With r2SCAN meta-GGA, we obtain for SrTiN2 (P4/nmm) a shear modulus of 56.3 GPa, a Young's modulus of 148 GPa, a Poisson ratio of 0.31, a density of 4.68 g/cm³, a hydrostatic bulk modulus of 129 GPa and a universal anisotropy index of 2.9.

With r2SCAN meta-GGA, we obtain for TiFeRhAl (F-43m) a shear modulus of 135 GPa, a Young's modulus of 334 GPa, a Poisson ratio of 0.24, a density of 7.46 g/cm³, a hydrostatic bulk modulus of 212 GPa and a universal anisotropy index of 0.00.

With r2SCAN meta-GGA, we obtain for Ca6NbO8 (Fm-3m) a shear modulus of 71.7 GPa, a Young's modulus of 177 GPa, a Poisson ratio of 0.23, a density of 3.58 g/cm³, a hydrostatic bulk modulus of 110 GPa and a universal anisotropy index of 0.01.

With r2SCAN meta-GGA, we obtain for BaCaRh2In4 (Amm2) a shear modulus of 24.2 GPa, a Young's modulus of 63.6 GPa, a Poisson ratio of 0.31, a density of 7.26 g/cm³, a hydrostatic bulk modulus of 53.7 GPa and a universal anisotropy index of 2.6.

With r2SCAN meta-GGA, we obtain for Mg5Cu4Zn (P4/mmm) a shear modulus of 39.8 GPa, a Young's modulus of 101 GPa, a Poisson ratio of 0.27, a density of 4.70 g/cm³, a hydrostatic bulk modulus of 72.3 GPa and a universal anisotropy index of 2.8.

Calculations on SrPd2InSi (P4/nmm) with r2SCAN meta-GGA yield a shear modulus of 28.7 GPa, a Young's modulus of 77.8 GPa, a Poisson ratio of 0.36, a density of 7.14 g/cm³, a hydrostatic bulk modulus of 90.2 GPa and a universal anisotropy index of 0.55.

With r2SCAN meta-GGA, we obtain for quaternary Heusler TaFeCoAl a shear modulus of 125 GPa, a Young's modulus of 310 GPa, a Poisson ratio of 0.24, a density of 10.3 g/cm³, a hydrostatic bulk modulus of 195 GPa and a universal anisotropy index of 0.11.

With r2SCAN meta-GGA, we obtain for ScMg2Zn6 (P6/mmm) a shear modulus of 37.0 GPa, a Young's modulus of 94.6 GPa, a Poisson ratio of 0.28, a density of 5.37 g/cm³, a hydrostatic bulk modulus of 69.2 GPa and a universal anisotropy index of 0.48.

With r2SCAN meta-GGA, we obtain for LuYO2(O2) (Cm) a shear modulus of 68.5 GPa, a Young's modulus of 181 GPa, a Poisson ratio of 0.32, a density of 7.26 g/cm³, a hydrostatic bulk modulus of 164 GPa and a universal anisotropy index of 1.1.

Calculations on MgFe2O5 (Cmcm) with r2SCAN+U yield a shear modulus of 65.9 GPa, a Young's modulus of 170 GPa, a Poisson ratio of 0.29, a density of 4.07 g/cm³, a hydrostatic bulk modulus of 136 GPa and a universal anisotropy index of 0.34.

Calculations on V2C (P-3m1) with r2SCAN meta-GGA yield a shear modulus of 102 GPa, a Young's modulus of 267 GPa, a Poisson ratio of 0.31, a density of 5.86 g/cm³, a hydrostatic bulk modulus of 237 GPa and a universal anisotropy index of 2.9. In the lab, it shows a density of 5.75 g/cm³ (Mo2C type, x-ray).

With r2SCAN+rVV10, we obtain for C6H6N2O4S (P2_1) a shear modulus of 7.3 GPa, a Young's modulus of 19.0 GPa, a Poisson ratio of 0.30, a density of 1.75 g/cm³, a hydrostatic bulk modulus of 14.4 GPa and a universal anisotropy index of 3.8.

With r2SCAN+rVV10, we obtain for C12H40As2Mn3N8S8 (P-1) a shear modulus of 5.5 GPa, a Young's modulus of 14.7 GPa, a Poisson ratio of 0.33, a density of 1.90 g/cm³, a hydrostatic bulk modulus of 13.6 GPa and a universal anisotropy index of 3.4.

With r2SCAN meta-GGA, we obtain for BaSr3 (R-3m) a shear modulus of 6.9 GPa, a Young's modulus of 16.9 GPa, a Poisson ratio of 0.23, a density of 2.88 g/cm³, a hydrostatic bulk modulus of 10.6 GPa and a universal anisotropy index of 3.0.

With r2SCAN meta-GGA, we obtain for K3Tm(PO4)2 (P2_1/m) a shear modulus of 37.8 GPa, a Young's modulus of 94.3 GPa, a Poisson ratio of 0.25, a density of 4.14 g/cm³, a hydrostatic bulk modulus of 59.8 GPa and a universal anisotropy index of 0.47.

With r2SCAN meta-GGA, we obtain for ScZrBi (I4/mmm) a shear modulus of 35.1 GPa, a Young's modulus of 91.8 GPa, a Poisson ratio of 0.31, a density of 7.87 g/cm³, a hydrostatic bulk modulus of 79.0 GPa and a universal anisotropy index of 0.61.